First-principles data

Compound; Case; Theory; Remark; Result
a regular Al-O bond near the interface of amorphous Al2O3 on amorphous InGa3Zn2O8; 0.1 Å into the amorphous InGa3Zn2O8 from interface 1, total charge 0, reaction: among the atoms of Al-O + H2, a step that breaks In-O and H-H and forms In-H, Zn-O and O-H; r²SCAN; "one path at one site in one model; a more direct path may be much lower; not checked against measurements"; energy of the transition state relative to the neutral site alone and H2 in the gas 2.21 eV
an O vacancy near the interface of amorphous HfO2 on amorphous In2O3; 0.3 Å into the amorphous In2O3 from interface 2, total charge 0, reaction: the O vacancy + H2 → 2 H on its cations; HSE; "one path at one site in one model; not checked against measurements"; "energy of the transition state relative to the neutral site alone and H2 in the gas 1.16 eV; energy of the final state relative to the neutral site alone and H2 in the gas 0.28 eV"
vacant O site near the boundary between non-crystalline HfO2 and non-crystalline InGa3Zn2O8; 0.2 Å into the amorphous HfO2 from interface 1, total charge 0, reaction: the O vacancy + H2 → 2 H on its cations; r2SCAN+rVV10; "one path at one site in one model; not checked against measurements"; energy of the transition state relative to the neutral site alone and H2 in the gas 1.14 eV
vacant O site near the boundary between non-crystalline HfO2 and non-crystalline Al2O3; 0.1 Å into the amorphous Al2O3 from interface 1, total charge 0, reaction: the O vacancy + H2 → 2 H on its cations; HSE; "one path at one site in one model; more than one step, with one saddle converged; a lower spin state wasn't relaxed; not checked against measurements"; energy of the transition state relative to the neutral site alone and H2 in the gas 0.79 eV
O vacancy near the interface of HfO2/SiO2 on Si(001); 1.1 Å into the amorphous HfO2 from interface 2, the first interface of SiO2 with HfO2, total charge 0, reaction: the O vacancy + H2 → 2 H on its cations; HSE; "one path at one site in one model; the H2 is bound to the site; a doubtful saddle; no saddle lies above both ends; not checked against measurements"; energy of the transition state relative to the neutral site alone and H2 in the gas 0.82 eV
regular Si-O bond near the interface of HfO2/SiO2 on Si0.75Ge0.25(001) strained to Si; 0.5 Å into the amorphous SiO2 from interface 1, the upper (001) face of Si0.75Ge0.25 against SiO2, total charge 0, reaction: Si-O + H2 → Si-H + H-O; HISS; "one path at one site in one model; may include a change elsewhere in the stack; not checked against measurements"; "energy of the transition state relative to the neutral site alone and H2 in the gas 2.12 eV; energy of the final state relative to the neutral site alone and H2 in the gas 0.90 eV"
V_O near the SiO2/Si0.75Ge0.25(001) interface, Si0.75Ge0.25 strained to Si; 2.0 Å into the amorphous SiO2 from interface 1, total charge 0, reaction: Si-Si + H2 → Si-H + H-Si; r²SCAN; "one path at one site in one model; may include a change elsewhere in the stack; not checked against measurements"; "energy of the transition state relative to the neutral site alone and H2 in the gas 2.01 eV; energy of the final state relative to the neutral site alone and H2 in the gas -0.35 eV"
a regular Si-O bond near the interface of SiO2 on the polar faces of GaN; 1.3 Å into the amorphous SiO2 from interface 1, the Ga face, (0001), of GaN against SiO2, total charge 0, reaction: among the atoms of Si-O + H2, a step that breaks Ga-O and H-H and forms Ga-H and O-H; r2SCAN+rVV10; "one path at one site in one model; a more direct path may be much lower; not checked against measurements"; energy of the transition state relative to the neutral site alone and H2 in the gas 2.52 eV
an O vacancy near the interface of amorphous HfO2 on amorphous InGaZn4O7; 0.6 Å into the amorphous InGaZn4O7 from interface 1, total charge 0, reaction: the O vacancy + H2 → 2 H on its cations; HSE; "one path at one site in one model; the H2 is bound to the site; not checked against measurements"; energy of the transition state relative to the neutral site alone and H2 in the gas 1.36 eV
an O vacancy near the interface of monoclinic HfO2(001) on amorphous SiO2; 6.0 Å into the amorphous SiO2 from interface 1, total charge 0, reaction: Si-Si + H2 → Si-H + H-Si; RPBE; "one path at one site in one model; an end point may not be fully relaxed; not checked against measurements"; "energy of the transition state relative to the neutral site alone and H2 in the gas 2.80 eV; energy of the final state relative to the neutral site alone and H2 in the gas 0.41 eV"
an O vacancy near the interface of amorphous Al2O3 on amorphous InGaZnO4; 2.4 Å into the amorphous InGaZnO4 from interface 1, total charge 0, reaction: the O vacancy + H2 → 2 H on its cations; RPBE; "one path at one site in one model; the H2 is bound to the site; may include a change elsewhere in the stack; not checked against measurements"; "energy of the transition state relative to the neutral site alone and H2 in the gas 1.58 eV; energy of the final state relative to the neutral site alone and H2 in the gas 0.19 eV"
O vacancy near the interface of SiO2 on relaxed Si0.25Ge0.75(001); 0.1 Å into the Si0.25Ge0.75 from interface 1, total charge 0, reaction: Si-Si + H2 → Si-H + H-Si; HSE; "one path at one site in one model; not checked against measurements"; "energy of the transition state relative to the neutral site alone and H2 in the gas 2.31 eV; energy of the final state relative to the neutral site alone and H2 in the gas 0.56 eV"
a regular Ge-Ge bond near the interface of GeO2 on Ge(001); 1.1 Å into the Ge from interface 1, total charge 0, reaction: Ge-Ge + H2 → Ge-H + H-Ge; r²SCAN; "one path at one site in one model; not checked against measurements"; "energy of the transition state relative to the neutral site alone and H2 in the gas 2.84 eV; energy of the final state relative to the neutral site alone and H2 in the gas 1.34 eV"
vacant O site near the boundary between non-crystalline HfO2 and non-crystalline InGaZnO4; 0.7 Å into the amorphous HfO2 from interface 2, total charge 0, reaction: the O vacancy + H2 → 2 H on its cations; RPBE; "one path at one site in one model; a lower spin state wasn't relaxed; not checked against measurements"; energy of the transition state relative to the neutral site alone and H2 in the gas 1.28 eV
oxygen vacancy near the Al2O3/Si(001) interface; 0.2 Å into the amorphous Al2O3 from interface 1, the upper (001) face of Si against Al2O3, total charge 0, reaction: among the atoms of the O vacancy + H2, a step that breaks Si-Si, Al-O, O-Al, O-Al and H-H and forms Si-H, Si-H, Si-H and Al-H; RPBE; "one path at one site in one model; a more direct path may be much lower; not checked against measurements"; energy of the transition state relative to the neutral site alone and H2 in the gas 2.30 eV
an O vacancy near the interface of amorphous ZrO2 on amorphous SiO2; 0.3 Å into the amorphous ZrO2 from interface 1, total charge 0, reaction: the O vacancy + H2 → 2 H on its cations; r2SCAN+rVV10; "one path at one site in one model; the H2 is bound to the site; may include a change elsewhere in the stack; not checked against measurements"; "energy of the transition state relative to the neutral site alone and H2 in the gas 0.48 eV; energy of the final state relative to the neutral site alone and H2 in the gas -0.81 eV"
regular Si-O bond near the interface of SiO2 on Si0.5Ge0.5(001) strained to Si; 0.6 Å into the Si0.5Ge0.5 from interface 1, total charge 0, reaction: Si-O + H2 → Si-H + H-O; r²SCAN; "one path at one site in one model; not checked against measurements"; "energy of the transition state relative to the neutral site alone and H2 in the gas 2.56 eV; energy of the final state relative to the neutral site alone and H2 in the gas 1.89 eV"
regular B-N bond near the interface of h-BN on monolayer WSe2; 1.9 Å into the h-BN from interface 1, total charge 0, reaction: among the atoms of B-N + H2, a step that breaks H-H and forms B-H and N-H; r2SCAN+rVV10; "one path at one site in one model; a more direct path may be much lower; may include a change elsewhere in the stack; not checked against measurements"; energy of the transition state relative to the neutral site alone and H2 in the gas 3.12 eV
vacant O site near the boundary between non-crystalline SiO2 and non-crystalline InGaZnO4; 3.1 Å into the amorphous InGaZnO4 from interface 2, total charge 0, reaction: the O vacancy + H2 → 2 H on its cations; RPBE; "one path at one site in one model; an end point may not be fully relaxed; more than one step, with one saddle converged; not checked against measurements"; energy of the transition state relative to the neutral site alone and H2 in the gas 1.71 eV
missing O atom near the interface of an Al2O3 film on Al0.25Ga0.75N(0001); 0.8 Å into the amorphous Al2O3 from interface 1, the Ga face, (0001), of Al0.25Ga0.75N against Al2O3, total charge 0, reaction: the O vacancy + H2 → 2 H on its cations; HSE; "one path at one site in one model; an end point may not be fully relaxed; more than one step, with one saddle converged; not checked against measurements"; energy of the transition state relative to the neutral site alone and H2 in the gas 1.63 eV
regular As-As bond near the Al2O3/As-terminated In0.5Ga0.5As(001) interface; 1.2 Å into the In0.5Ga0.5As from interface 1, the upper As-terminated (001) face of In0.5Ga0.5As against Al2O3, total charge 0, reaction: among the atoms of As-As + H2, a step that breaks As-As and H-H and forms As-H and As-H; RPBE; "one path at one site in one model; a more direct path may be much lower; not checked against measurements"; energy of the transition state relative to the neutral site alone and H2 in the gas 1.49 eV
an O vacancy near the interface of SiO2 on the polar faces of Al0.25Ga0.75N; 1.0 Å into the amorphous SiO2 from interface 1, the metal face, (0001), of Al0.25Ga0.75N against SiO2, total charge 0, reaction: the O vacancy + H2 → 2 H on its cations; r²SCAN; "one path at one site in one model; not checked against measurements"; "energy of the transition state relative to the neutral site alone and H2 in the gas 0.97 eV; energy of the final state relative to the neutral site alone and H2 in the gas -0.36 eV"
a regular Al-O bond near the interface of amorphous Al2O3 on amorphous InGaZn4O7; 2.9 Å into the amorphous Al2O3 from interface 1, total charge 0, reaction: Al-O + H2 → Al-H + H-O; r2SCAN+rVV10; "one path at one site in one model; not checked against measurements"; "energy of the transition state relative to the neutral site alone and H2 in the gas 1.21 eV; energy of the final state relative to the neutral site alone and H2 in the gas 1.08 eV"
near-interface V_O, a-Al2O3 on bixbyite In2O3(001); 0.1 Å into the bixbyite In2O3 from interface 2, total charge 0, reaction: the O vacancy + H2 → 2 H on its cations; RPBE; "one path at one site in one model; may include a change elsewhere in the stack; more than one step, with one saddle converged; not checked against measurements"; energy of the transition state relative to the neutral site alone and H2 in the gas 2.06 eV